DFT results

Within r²SCAN+rVV10, Ba2CaBr3Cl3 (space group P-62m) is found to have an enthalpy of formation of -2.7 eV atom⁻¹. KAuS (space group Cmcm, no. 63) was studied in DFT-r2SCAN, where its enthalpy of formation equals -0.9 eV atom⁻¹. Within DFT-r2SCAN, MgB2C2 (space group P-3m1, no. 164) is found to have an enthalpy of formation of 0.0 eV atom⁻¹. Sr2P2S6 (space group P21/c) was studied in r²SCAN+rVV10, where its enthalpy of formation equals -1.3 eV atom⁻¹. Within DFT-r2SCAN, CaCdO2 (space group P4/mmm, no. 123) is found to have an enthalpy of formation of -2.3 eV atom⁻¹. Within DFT-PBE, NaTiSb (space group P4/nmm) is found to have an enthalpy of formation of -0.4 eV atom⁻¹. Within r²SCAN+D4, HfAs2Se2 (space group R-3m) is found to have an enthalpy of formation of -0.9 eV atom⁻¹. TlO(OH) (space group R3m) was studied in r²SCAN+rVV10, where its enthalpy of formation equals -0.9 eV atom⁻¹. CaLa3Zn4Te2 (space group R-3m, no. 166) was studied in DFT-r2SCAN, where its enthalpy of formation equals -1.0 eV atom⁻¹. CsSb2ClF6 (space group Cm, no. 8) was studied in r²SCAN+rVV10, where its enthalpy of formation equals -2.5 eV atom⁻¹. K3Au4Zn5 (space group Cm, no. 8) was studied in r²SCAN+rVV10, where its enthalpy of formation equals -0.2 eV atom⁻¹. Within DFT-r2SCAN, YAlGe (space group Cmcm, no. 63) is found to have an enthalpy of formation of -0.7 eV atom⁻¹. Within DFT-HSE06, YHfTaO6 (space group C2/c, no. 15) is found to have an enthalpy of formation of -3.4 eV atom⁻¹. Within r²SCAN+D4, HfTe4Cl6 (space group P-1, no. 2) is found to have an enthalpy of formation of -1.2 eV atom⁻¹. CaTeO3 (space group Pnma) was studied in DFT-HSE06, where its enthalpy of formation equals -1.9 eV atom⁻¹. Experimentally, CaTeO3 (phase not stated) has a formation enthalpy of -1123 kJ/mol, or -2.328 eV/atom. BaMgGeH (space group P4/nmm, no. 129) was studied in r²SCAN+rVV10, where its enthalpy of formation equals -0.5 eV atom⁻¹. Within DFT-r2SCAN, LaB2N3 (space group P-62m, no. 189) is found to have an enthalpy of formation of -1.5 eV atom⁻¹. Li2VO2N (space group C2/m, no. 12) was studied in r²SCAN+rVV10, where its enthalpy of formation equals -2.0 eV atom⁻¹. Within r²SCAN+U, NiF3 (space group R-3) is found to have an enthalpy of formation of -1.8 eV atom⁻¹. GaBr3Cl6 (space group R-3, no. 148) was studied in r²SCAN+rVV10, where its enthalpy of formation equals -0.6 eV atom⁻¹. Within r²SCAN+rVV10, AcAuSb2 (space group P4/nmm, no. 129) is found to have an enthalpy of formation of -0.8 eV atom⁻¹. Within r²SCAN+rVV10, AgPbBr3 (space group R3c, no. 161) is found to have an enthalpy of formation of -0.8 eV atom⁻¹. Within r²SCAN+rVV10, HgI2 (space group Pna21, no. 33) is found to have an enthalpy of formation of -0.3 eV atom⁻¹. As measured, HgI2 (red, P42/nmc) has a formation enthalpy of -105 kJ/mol, or -0.363 eV/atom (298.15 K). Within DFT-r2SCAN, LiGa2Te2Cl3 (space group Imm2) is found to have an enthalpy of formation of -1.1 eV atom⁻¹.